Computed values

r²SCAN+rVV10 run on cubic antiperovskite Ba3BiN finished: NN Ba–N separation = 2.76 Å, NN Ba–Bi separation = 3.90 Å
DFT (r2SCAN) run on tetragonal BiU3N4 [P4/mmm, No. 123] finished: interband ε2 at 3 eV = 12, interband ε2 at 5 eV = 7.4